First-principles data

DFT-PBEsol run on tetragonal YCo2Ge2 (space group I4/mmm, No. 139) finished: density of states N(E) averaged over approximately EF ± 0.2 eV = 0.650 states/eV per atom, unscreened plasma energy averaged over polarisation directions = 3.828 eV, in-plane Drude plasma frequency = 3.201 eV, ωp ∥ c = 4.845 eV, orientationally averaged ρλ figure of merit = 14.10 10⁻¹⁶ Ω m², basal-plane ρλ = 17.34 10⁻¹⁶ Ω m²
DFT-PBEsol run on CaScAu2Ga2 (space group P-3m1) finished: density of states N(E) averaged over approximately EF ± 0.2 eV = 0.401 states/eV per atom, Voigt–Reuss–Hill shear modulus = 44.94 GPa, Young's modulus E in the Hill approximation = 113.2 GPa, c11 = 197.4 GPa, c12 = 77.91 GPa, c13 = 34.16 GPa
r2SCAN+rVV10 run on IrAuCu2 (space group R3m), on the lattice of NiAuCu2 finished: density of states N(E) averaged over approximately EF ± 0.2 eV = 0.569 states/eV per atom, avg. Fermi velocity vF = 4.627 10⁵ m/s
DFT (LDA) run on rhombohedral SrBaBr2 (space group R-3m, No. 166), with the lattice vectors of SrCaBr2 finished: density of states N(E) averaged over approximately EF ± 0.2 eV = 0.643 states/eV per atom, avg. Fermi velocity vF = 4.321 10⁵ m/s
DFT (r2SCAN) run on Be3HgS4 (space group Cmmm) finished: density of states N(E) averaged over approximately EF ± 0.2 eV = 0.036 states/eV per atom
r2SCAN+SOC run on trigonal SrMgCu2Si2 (space group P-3m1, No. 164) finished: density of states N(E) averaged over approximately EF ± 0.2 eV = 0.389 states/eV per atom
hybrid DFT (HSE06) run on tetragonal Ba3Ca (space group P4/mmm, No. 123), with the lattice vectors of Ba3Sr (remark: doubtful: the average over energy may be far from the value at the Fermi level itself, and can even change the other way) finished: density of states N(E) averaged over approximately EF ± 0.2 eV = 1.271 states/eV per atom
DFT-PBEsol run on ZrIrPtZn (space group I-4m2) finished: density of states N(E) averaged over approximately EF ± 0.2 eV = 0.318 states/eV per atom, avg. Fermi velocity vF = 7.263 10⁵ m/s, Voigt–Reuss–Hill shear modulus = 76.58 GPa, Young's modulus E in the Hill approximation = 205.1 GPa, c11 = 261.5 GPa, c12 = 183.0 GPa
mBEEF run on cubic HfAuCu4 (space group F-43m, No. 216) finished: density of states N(E) averaged over approximately EF ± 0.2 eV = 0.487 states/eV per atom
DFT (LDA) run on Mo5As2P3 (space group P-6m2), on the lattice of Ta5As2P3 finished: density of states N(E) averaged over approximately EF ± 0.2 eV = 0.497 states/eV per atom
DFT (r2SCAN) run on cubic MgCu4In (space group F-43m, No. 216), with the lattice vectors of YCu4In finished: density of states N(E) averaged over approximately EF ± 0.2 eV = 0.455 states/eV per atom
OFR2 run on hexagonal LaCu2Ga3 (space group P6/mmm, No. 191) finished: density of states N(E) averaged over approximately EF ± 0.2 eV = 0.291 states/eV per atom